Calculated properties

hydrogen interstitial (H_i) in amorphous In-Ga oxide with In:Ga = 1:1, EF = E_CBM, μ = ½E(H₂)
functional: HISS
remark: a learned potential made the glass; the activation energy is too high, to judge by measurements
sample-to-sample standard deviation of the sum of the lowest formation energy and the long-range migration barrier, charge state +1: 0.12 eV

hydrogen interstitial (H_i) in amorphous Ga-Zn oxide with Ga:Zn = 5:1, EF = E_CBM, μ = ½E(H₂)
functional: DFT (r2SCAN)
remark: a learned potential made the glass; the activation energy is too high, to judge by measurements
sample-to-sample standard deviation of the sum of the lowest formation energy and the long-range migration barrier, charge state +1: 0.12 eV

interstitial hydrogen in amorphous indium gallium zinc oxide (In:Ga:Zn = 2:2:1), EF = E_CBM, μ = ½E(H₂)
functional: HSE06 (relaxed in HSE06)
remark: a learned potential made the glass; the activation energy is too high, to judge by measurements
sample-to-sample standard deviation of the sum of the lowest formation energy and the long-range migration barrier, charge state +1: 0.10 eV

interstitial H in amorphous Ga-Zn oxide (Ga:Zn = 1:2), Fermi level at the conduction band minimum, against ½H2
functional: DFT (r2SCAN)
remark: a learned potential made the glass; the activation energy is too high, to judge by measurements
sample-to-sample standard deviation of the sum of the lowest formation energy and the long-range migration barrier, charge state +1: 0.13 eV